## HfZrCl₄ (space group Pm)
MACE-MPA-0+D3(BJ) (machine-learned potential) results
remark: doubtful: it relaxed to a cell whose proportions differ from the given one's by over 8%
cell volume per atom: 22.8 Å3/atom

## Ce₂Cu₂O₂TeS (space group Imma)
GGA-PBEsol results
cell volume per atom: 17.1 Å3/atom

## Cd6Te5Se (space group Cm)
PET-OMat-S (machine-learned potential) results
cell volume per atom: 35.2 Å3/atom

## TaRh2 (space group I41/amd)
r²SCAN results
cell volume per atom: 14.9 Å3/atom

## Ti₂Ni₂Al (space group P4/mbm)
MEAM (force field) results
remark: doubtful: it relaxed to a cell whose proportions differ from the given one's by over 8%
cell volume per atom: 13.5 Å3/atom

## Cr₂Pd₃Pt₅ (space group Pm)
r²SCAN results
remark: not the ground state
cell volume per atom: 14.9 Å3/atom

## YZrBi (space group P4/nmm)
r²SCAN results
cell volume per atom: 26.7 Å3/atom

## TbTlSe2 (space group R-3m)
r²SCAN results
cell volume per atom: 29.3 Å3/atom

## Au₈Al (space group C2/m)
MACE-MPA-0 (machine-learned potential) results
cell volume per atom: 17.8 Å3/atom

## AgScInAl (space group Pmmm)
PET-MAD-S 1.6 (machine-learned potential) results
cell volume per atom: 19.4 Å3/atom

## B₃P₂N (space group Cmcm)
rev-vdW-DF2 results
cell volume per atom: 13.2 Å3/atom

## Ga₅ScN₆ (space group Pmm2)
MACE-MPA-0 (machine-learned potential) results
cell volume per atom: 12.1 Å3/atom

## TaWN (space group P31m)
r²SCAN results
cell volume per atom: 12.8 Å3/atom

## Hg₄PoTe₃ (space group Pm3̄m)
OFR2 results
cell volume per atom: 28.0 Å3/atom

## ScCuSe₂ (space group C2/m)
GGA-PBEsol results
cell volume per atom: 19.9 Å3/atom

## Ta₃W₄Mo (space group P4/mmm)
EAM (force field) results
cell volume per atom: 16.5 Å3/atom

## V₃Te (space group Pm3̄n)
HSE results
cell volume per atom: 14.2 Å3/atom

## Sc₄Rh₈Zn₂CdGa (space group I4/mmm)
BEEF-vdW results
cell volume per atom: 15.8 Å3/atom

## Cu2GeS3 (space group Cmc21)
r²SCAN results
cell volume per atom: 18.3 Å3/atom

## SnPbSi4CGe5 (space group R3)
PET-OMat-S (machine-learned potential) results
cell volume per atom: 22.0 Å3/atom

## MnGa₂O₄ (space group C2/m)
HSE results
remark: not the ground state
cell volume per atom: 10.8 Å3/atom

## Ta6Nb (space group R-3)
r²SCAN results
cell volume per atom: 18.0 Å3/atom

## Hg₄SSe₃ (space group Amm2)
Stillinger-Weber (force field) results
cell volume per atom: 27.3 Å3/atom

## Sr₂Cu₂OSeF₂ (space group P4mm)
GGA-PBEsol results
cell volume per atom: 15.5 Å3/atom